* H-terminated Ge(110) (apart from the reaction site), band of the Ge-H stretch of GeH bonded to three Ge (2 modes per cell) beside the reacting site before the step Si2H6(g) → Si2H5* + H* (at two bonded surface atoms (bare Ge and bare Ge)), supercell cross-section 1.4 nm²: r2SCAN+rVV10 intensity-weighted harmonic frequency ΣI_iω_i/ΣI_i 2032 cm-1, anharmonic wavenumber estimated from a Morse potential 1951 cm-1, harmonic frequency with H replaced by D 1447 cm-1
* Al(NMe2)3 adsorbed on Si(111), with one H on each top Si atom, molecular adsorbate, areal density 0.87 nm⁻²: rev-vdW-DF2//r2SCAN+rVV10 (remark: not checked against measurements; counts from the monomer, though the vapour can be largely dimers) adsorption energy, defined as E(adsorbate/surface) − E(surface) − E(free adsorbate) -0.62 eV
* amorphous phase of In-Ga-Zn-O with 1:1:2 cation stoichiometry, nearest metal to an H on metal at an O vacancy holding two H (charge 0): r²SCAN (remark: such values missed their lab check; a learned potential made the glass; some sites include a lasting rearrangement of the glass) mean absolute ⁶⁷Zn quadrupolar coupling constant C_Q over 7 sites where that atom is Zn 19.6 MHz, minimum absolute nuclear quadrupole coupling constant C_Q of zinc-67 among 7 sites where that atom is zinc 12.6 MHz, maximum magnitude of the ⁶⁷Zn quadrupolar coupling constant C_Q over 7 sites where that atom is Zn 33.4 MHz, variability (1 SD) in the magnitude of the ⁶⁷Zn QCC (C_Q) across 7 Zn-occupied sites 7.3 MHz
* ReCl5 + SiH2 → Re(SiH2Cl)Cl4 (insertion, gas phase): r2SCAN-D4//ωB97X-D3(BJ) (remark: the same calculation in ωB97M-V missed its lab check on transition metals' reaction enthalpies; strong spin-orbit coupling is left out; the bond is only partly broken in the product) enthalpy of reaction at 298 K -290.6 kJ mol⁻¹